First-principles data

Q: What does r²SCAN give for NaCa5Nb6O19 (#4)?
A: The ρ is 4.46 g/cm³, the formation energy ΔEcp relative to the most competing phases is 34 meV/atom, the E_coh is 6.42 eV atom⁻¹ and the total density of states (TDOS) at EF is 0.15 per eV per atom.

Task: estimate the r²SCAN result for Ba24Zr3TcO31F (P4mm).
Answer: ρ 5.54 g/cm³ and E_coh 5.57 eV atom⁻¹

Q: What does r²SCAN give for Cu5Ta4O12 (#12)?
A: The ρ is 7.24 g/cm³, the formation energy ΔEcp relative to the most competing phases is 114 meV/atom, the E_coh is 6.16 eV atom⁻¹ and the total density of states (TDOS) at EF is 0.04 per eV per atom.

Task: estimate the r²SCAN+rVV10 result for β-manganese dioxide.
Answer: ρ 5.29 g/cm³ and E_coh 5.13 eV atom⁻¹
Experiment gives MnO2 (P42/mnm) a density of 5.06 g/cm³ (pyrolusite (β), pure material) and a cohesive energy of 4.4716 eV per atom (tetragonal, 0 K).

Q: What does r²SCAN give for CaMn2Ga2C (#123)?
A: The ρ is 5.46 g/cm³, the formation energy ΔEcp relative to the most competing phases is 73 meV/atom, the E_coh is 3.91 eV atom⁻¹ and the total density of states (TDOS) at EF is 0.33 per eV per atom.

Q: What does r²SCAN give for SnTa4O11 (#13)?
A: The ρ is 8.44 g/cm³, the formation energy ΔEcp relative to the most competing phases is 0 meV/atom and the E_coh is 7.04 eV atom⁻¹.

Task: estimate the r²SCAN+rVV10 result for ThTeF2 (P4/nmm).
Answer: ρ 7.72 g/cm³, formation energy ΔEcp relative to the most competing phases 60 meV/atom and E_coh 5.93 eV atom⁻¹

Task: estimate the r²SCAN result for Y6Ge17 (P-62m).
Answer: ρ 5.69 g/cm³, formation energy ΔEcp relative to the most competing phases 102 meV/atom, E_coh 4.38 eV atom⁻¹ and total density of states (TDOS) at EF 0.28 per eV per atom

Q: What does r²SCAN give for CuZn2AlTe4 (I-42m)?
A: The ρ is 5.43 g/cm³ and the E_coh is 2.94 eV atom⁻¹.

Q: What does r²SCAN give for LiMgCuAl (#119)?
A: The ρ is 3.46 g/cm³, the formation energy ΔEcp relative to the most competing phases is 25 meV/atom, the E_coh is 2.88 eV atom⁻¹ and the total density of states (TDOS) at EF is 0.20 per eV per atom.

Task: estimate the r²SCAN result for ScTa4C4 (#87).
Answer: ρ 12.03 g/cm³, formation energy ΔEcp relative to the most competing phases 0 meV/atom, E_coh 8.15 eV atom⁻¹ and total density of states (TDOS) at EF 0.18 per eV per atom

Task: estimate the r²SCAN result for tau-MnAl (P4/mmm).
Answer: ρ 4.90 g/cm³, formation energy ΔEcp relative to the most competing phases -66 meV/atom, E_coh 3.73 eV atom⁻¹ and total density of states (TDOS) at EF 0.36 per eV per atom
Experimentally, MnAl (τ (L1_0), P4/mmm) has a density of 5.2 g/cm³.

Q: What does PBEsol give for Ti3Se4Br2 (#12)?
A: The ρ is 5.19 g/cm³, the formation energy ΔEcp relative to the most competing phases is 41 meV/atom and the total density of states (TDOS) at EF is 0.67 per eV per atom.

Q: What does r²SCAN+rVV10 give for Li2Ru4Ga3 (#139)?
A: The ρ is 8.44 g/cm³, the formation energy ΔEcp relative to the most competing phases is 207 meV/atom, the E_coh is 4.41 eV atom⁻¹ and the total density of states (TDOS) at EF is 0.67 per eV per atom.

Q: What does HSE06+D3 give for Ti6TeS14 (#148)?
A: The ρ is 3.31 g/cm³ and the formation energy ΔEcp relative to the most competing phases is 90 meV/atom.

Task: estimate the r²SCAN+rVV10 result for Ba5Ti3O10(O2) (#129).
Answer: ρ 5.87 g/cm³, formation energy ΔEcp relative to the most competing phases 23 meV/atom and E_coh 6.22 eV atom⁻¹

Task: estimate the r²SCAN+rVV10 result for Si3PH (#156).
Answer: ρ 2.05 g/cm³, formation energy ΔEcp relative to the most competing phases 79 meV/atom and E_coh 4.07 eV atom⁻¹

Q: What does r²SCAN give for CuTaO3 (C2/m)?
A: The ρ is 7.07 g/cm³, the formation energy ΔEcp relative to the most competing phases is 42 meV/atom and the E_coh is 6.35 eV atom⁻¹.

Task: estimate the r²SCAN result for NaCu3Ti4O12 (#204).
Answer: ρ 4.98 g/cm³, formation energy ΔEcp relative to the most competing phases 18 meV/atom, E_coh 5.65 eV atom⁻¹ and total density of states (TDOS) at EF 0.13 per eV per atom

Task: estimate the r²SCAN result for Hf4Ta4GeSi8As3SeS3 (#99).
Answer: ρ 8.89 g/cm³, formation energy ΔEcp relative to the most competing phases 86 meV/atom, E_coh 5.72 eV atom⁻¹ and total density of states (TDOS) at EF 0.24 per eV per atom

Task: estimate the r²SCAN result for La4Pd3O10 (#12).
Answer: ρ 6.92 g/cm³, formation energy ΔEcp relative to the most competing phases 155 meV/atom, E_coh 5.63 eV atom⁻¹ and total density of states (TDOS) at EF 0.24 per eV per atom

Task: estimate the r²SCAN+U result for Mn2ScSbO6 (#1).
Answer: ρ 5.07 g/cm³ and formation energy ΔEcp relative to the most competing phases -17 meV/atom

Task: estimate the r²SCAN result for AcRuSi (#129).
Answer: ρ 8.27 g/cm³, formation energy ΔEcp relative to the most competing phases -18 meV/atom, E_coh 5.60 eV atom⁻¹ and total density of states (TDOS) at EF 0.63 per eV per atom

Task: estimate the r²SCAN result for LaTi7N8 (#225).
Answer: ρ 5.78 g/cm³, E_coh 6.35 eV atom⁻¹ and total density of states (TDOS) at EF 0.445 per eV per atom

Task: estimate the r²SCAN+rVV10 result for NiRhBi4 (#10).
Answer: ρ 11.46 g/cm³, formation energy ΔEcp relative to the most competing phases 12 meV/atom, E_coh 3.59 eV atom⁻¹ and total density of states (TDOS) at EF 0.38 per eV per atom

Task: estimate the r²SCAN result for Y2BiN (Cmcm).
Answer: ρ 6.86 g/cm³, E_coh 5.22 eV atom⁻¹ and total density of states (TDOS) at EF 0.108 per eV per atom

Task: estimate the r²SCAN+rVV10 result for Be4PoSe3 (#156).
Answer: ρ 5.27 g/cm³, formation energy ΔEcp relative to the most competing phases 72 meV/atom and E_coh 3.93 eV atom⁻¹

Task: estimate the r²SCAN result for Co13Zn2GeN3 (#12).
Answer: ρ 8.53 g/cm³, formation energy ΔEcp relative to the most competing phases 123 meV/atom, E_coh 4.31 eV atom⁻¹ and total density of states (TDOS) at EF 0.40 per eV per atom

Task: estimate the r²SCAN+rVV10 result for RaSnO3 (#194).
Answer: ρ 8.43 g/cm³, formation energy ΔEcp relative to the most competing phases 44 meV/atom and E_coh 5.16 eV atom⁻¹

Q: What does r²SCAN give for Hf2Zr2Pb2C3 (#164)?
A: The ρ is 10.50 g/cm³, the formation energy ΔEcp relative to the most competing phases is 59 meV/atom, the E_coh is 6.64 eV atom⁻¹ and the total density of states (TDOS) at EF is 0.28 per eV per atom.

Task: estimate the r²SCAN+rVV10 result for Cs2LiCuTeSe (P4/nmm).
Answer: ρ 5.07 g/cm³, formation energy ΔEcp relative to the most competing phases 66 meV/atom and E_coh 3.08 eV atom⁻¹

Task: estimate the PBEsol result for BeAl2C2 (#122).
Answer: ρ 2.90 g/cm³ and formation energy ΔEcp relative to the most competing phases -2 meV/atom